Computed values

[DFT (PBEsol)] bismuth(III) oxybromide (BiOBr), Pb substituting for Bi in a sheet, sublattice concentration 1/8: lattice constant a = 3.890 Å, thickness t measured between outermost atomic centres = 5.697 Å, average bond length at the dopant site (4 nearest neighbors) = 2.385 Å, areal strain based on area per atom = -0.089 %
[r2SCAN meta-GGA] HfTaNbC₃ (space group P3m1, no. 156), Zr substituting for Ta, sublattice concentration 1/4: lattice constant a = 3.213 Å, c = 7.864 Å, average bond length at the dopant site (6 nearest neighbors) = 2.295 Å, lattice volume change on a per-atom basis = 1.240 %
[DFT (PBE)] barium aluminum tantalate (Ba₂AlTaO₆) (space group P4/mmm, no. 123), Si substituting for Al, sublattice concentration 1/4: lattice constant a = 4.063 Å, c = 7.928 Å, average bond length at the dopant site (6 nearest neighbors) = 1.878 Å, lattice volume change on a per-atom basis = -0.512 %
[DFT (PBE)] Cu2ScGaO4 (space group P-3m1): lattice constant a = 3.139 Å, c = 11.53 Å
[DFT (PBEsol)] Co₂PtPdSi₄ (space group Pm, no. 6), Ni substituting for Co (next to 2 Co, 2 Pt and 6 Si), sublattice concentration 1/8: lattice constant a = 5.259 Å, b = 3.395 Å, c = 5.848 Å, average bond length at the dopant site (10 nearest neighbors) = 2.515 Å, lattice volume change on a per-atom basis = 0.186 %
[DFT (PBEsol)] In₂Ga₃As₅ (space group R3m, no. 160): lattice constant a = 4.125 Å, c = 50.67 Å
[DFT (PBE)] MgCdZn₄O₆ (space group P1, no. 1): lattice constant a = 3.338 Å, b = 5.361 Å, c = 8.908 Å
[DFT (PBE)] PtCo₂Si₆ (space group Immm, no. 71): lattice constant a = 3.850 Å, b = 5.649 Å, c = 11.54 Å, mass per unit volume = 6.373 g/cm3, nearest-neighbor distance averaged over all atoms = 2.346 Å, minimum interatomic distance = 2.320 Å